First-principles data

| Crystal | Space group | Theory | Result |
|---|---|---|---|
| Ga0.1875In0.8125P/Al0.4375In0.5625As, pseudomorphic on InP(001) | - | HSE06 with spin–orbit coupling | conduction band offset ΔEc (positive if lower in Ga0.1875In0.8125P) 0.0777 eV; valence band offset ΔEv (positive if lower in Al0.4375In0.5625As) -0.153 eV; computed band gap Eg of Ga0.1875In0.8125P 1.37 eV; computed band gap Eg of Al0.4375In0.5625As 1.29 eV |
| InP/In0.625Al0.375As on InP(001) | - | HSE06 with spin–orbit coupling | conduction band offset ΔEc (positive if lower in InP) 0.0483 eV; valence band offset ΔEv (positive if lower in In0.625Al0.375As) -0.284 eV; computed band gap Eg of InP 1.38 eV; computed band gap Eg of In0.625Al0.375As 1.15 eV |
| BaCu2S2 (001) surface | I41/amd, no. 141 | r2SCAN | specific surface energy 0.37 J/m^2 |
| InSe/WS2 heterobilayer | - | r²SCAN+rVV10 with HSE06 band edges | conduction band offset ΔEc (positive if lower in WS2) -0.235 eV |